DFT results

Calculations on SiF<sub>3</sub>N(CH<sub>3</sub>)<sub>2</sub> on the Si-terminated (111) surface of NiSi<sub>2</sub> with rev-vdW-DF2 yield a C-N bond length within the adsorbate of 1.47 Å, a N-Si bond length within the adsorbate of 1.70 Å and a longest Si-F bond length within the adsorbate of 1.59 Å.
With rev-vdW-DF2, we obtain for Mo(CH3C(CH2)(CH3)N) adsorbed on Si-terminated hexagonal MoSi2(10-11) a C-N bond length within the adsorbate of 1.52 Å.
Calculations on Mo((CH3)3CN)Cl adsorbed on Mo(110) with rev-vdW-DF2 yield a C-N bond length within the adsorbate of 1.52 Å and a Mo-Cl bond length within the adsorbate of 2.41 Å.